Computed values

- millerite (NiS): DFT-PBEsol E_f -0.47 eV/atom [experiment: formation enthalpy -82 kJ/mol (millerite, 298.15 K)]
- HfSSe (space group P3m1), sheet, 1 ML: DFT (LDA) (remark: doubtful: it includes the strain energy of another functional's geometry) E_f -1.48 eV/atom